First-principles data

short-circuited capacitor of tetragonal P4mm PbTiO3 (001) between a SrO-terminated SrRuO3(001) bottom electrode and an Al(001) top electrode, 17 cation layers ending in TiO2, cubic perovskite SrRuO3 and fcc Al coherently strained to the film, ideal abrupt interfaces, single-domain, P ↓ spontaneously reversed from P ↑ by LDA on r2SCAN+rVV10 geometries (remark: not checked against measurements; an electrode reconstructed; carriers spilled into the film in r2SCAN+rVV10, so barriers and fields reflect a pinned band edge, not the interface) → out-of-plane electric field Ez inside the film (negative if antiparallel to P) 0.0 MV/cm
capacitor at V = 0 (film: wurtzite Al0.67Sc0.33N (0001), both electrodes: TiN (111) with Ti termination), 8 cation planes thick, ordered alloy with zigzag chains of the rarer cation, rock-salt TiN strained to fit the film, single domain, with Mg in place of all the outermost cations at its top interface, polarized away from the top interface by r2SCAN+rVV10 (remark: not checked against measurements; the electrode is strained by up to 5.6%) → out-of-plane electric field Ez inside the film (negative if antiparallel to P) 0.7 MV/cm
a shorted capacitor of wurtzite AlN (0001) between Ru(0001) electrodes, 8 cation planes thick, hcp Ru strained to fit the film, abrupt single-domain model, with 1/3 N removed for each outermost cation at its top interface, polarized toward the top interface by RPBE on r2SCAN+rVV10 geometries (remark: not checked against measurements; a band edge may be pinned at the Fermi level) → out-of-plane electric field Ez inside the film (negative if antiparallel to P) -13.0 MV/cm
wurtzite Al0.67Sc0.33N(0001) thin-film capacitor with its top and bottom Pt(111) electrodes shorted together, 8 cation planes thick, ordered alloy with zigzag chains of the rarer cation, fcc Pt strained to fit the film, abrupt single-domain model, with 1 N removed and 1 O added for each outermost cation at its top interface, polarized away from the top interface by PBEsol on r2SCAN+rVV10 geometries (remark: not checked against measurements) → out-of-plane electric field Ez inside the film (negative if antiparallel to P) 2.0 MV/cm